Task: estimate the GGA-PBEsol result for Cd2 H2 O5 Si1 (Imm2).
Answer: hole mass (harmonic mean over directions) 2.479 m_e

Q: What does GGA-PBEsol give for C2 Si1 Sn1 (P6₃mc) (uniaxial strain ∥ [112̄0]: -0.75%)?
A: The hole mass (harmonic mean over directions) is 0.503 m_e, the energy relative to the unstrained cell is 0.763 meV/atom and the uniaxial stress, positive in tension is -2.318 GPa.

Q: What does r2SCAN meta-GGA give for SnSiO4 (I41md)?
A: The hole mass (harmonic mean over directions) is 1.412 m_e.

Task: estimate the GGA-PBEsol result for Cd3 Hg1 S4 (P3m1) (uniaxial strain ∥ [112̄0]: +1%).
Answer: hole mass (harmonic mean over directions) 0.212 m_e, energy relative to the unstrained cell 0.329 meV/atom and uniaxial stress, positive in tension 0.483 GPa

Q: What does GGA-PBE give for O9 Pb3 Ti2 Zr1 (P4mm) (uniaxial ε_[110] = +3%, ε⊥ = 0)?
A: The hole mass (harmonic mean over directions) is 0.680 m_e, the energy relative to the unstrained cell is 7.777 meV/atom and the uniaxial stress, positive in tension is 5.747 GPa.

Task: estimate the GGA-PBEsol result for alpha-LaB₃O₆ (biaxially strained by +2.4% in the (001) plane, cell otherwise fixed).
Answer: hole mass (harmonic mean over directions) 2.074 m_e, energy relative to the unstrained cell 8.893 meV/atom and mean in-plane stress, positive in tension 5.599 GPa

Q: What does AM05 give for Ga1 In1 O4 Zn1 (R3m) (uniaxial strain ∥ [112̄0]: +1%) (remark: doubtful)?
A: The hole mass (harmonic mean over directions) is 1.039 m_e.

Q: What does GFN1-xTB (tight binding) give for W2Mo2S7Se (Cm) (+2.4% biaxial strain in the (100) plane, other dimensions held)?
A: The hole mass (harmonic mean over directions) is 1.126 m_e.

Q: What does r2SCAN meta-GGA give for Ge3 N8 Zr3 (R3) (under biaxial strain of +1% in the (0001) plane) (remark: doubtful)?
A: The hole mass (harmonic mean over directions) is 2.460 m_e.

Task: estimate the rSCAN result for Mo1 Te4 W1 (P6̄m2) (remark: doubtful).
Answer: hole mass (harmonic mean over directions) 0.540 m_e

Task: estimate the TASK result for Ga4PAs3 (I-42m) (-3% biaxial strain in the (001) plane).
Answer: hole mass (harmonic mean over directions) 0.175 m_e

Q: What does GGA-PBEsol give for Mg1 O3 Zn2 (Cm) (biaxially strained by +3.6% in the (100) plane, cell otherwise fixed)?
A: The hole mass (harmonic mean over directions) is 0.652 m_e, the energy relative to the unstrained cell is 26.47 meV/atom and the mean in-plane stress, positive in tension is 9.540 GPa.

Q: What does GGA-PBEsol give for Mg1 O2 Zn1 (P3m1) (under biaxial strain of -2% in the (101̄0) plane)?
A: The hole mass (harmonic mean over directions) is 1.183 m_e, the energy relative to the unstrained cell is 8.385 meV/atom and the mean in-plane stress, positive in tension is -7.282 GPa.

Task: estimate the GGA-PBE result for Ge3 O8 Si1 (C2) (uniaxial strain ∥ [100]: +2%) (remark: doubtful).
Answer: hole mass (harmonic mean over directions) 2.916 m_e

Task: estimate the GGA-PBEsol result for a sheet of S4 Se2 Sn3 (uniaxial strain εyy = -0.75%, y in-plane and ⊥ shortest lattice vector).
Answer: hole mass (harmonic mean over directions) 0.403 m_e, energy relative to the unstrained cell 0.556 meV/atom and uniaxial stress, positive in tension -0.513 N/m

Q: What does GGA-PBE give for Al2 In1 N8 Sc3 Y2 (Pmm2) (sheared by +1.8% between the [100] and [010] axes)?
A: The hole mass (harmonic mean over directions) is 0.439 m_e, the energy relative to the unstrained cell is 1.699 meV/atom and the shear stress is 2.542 GPa.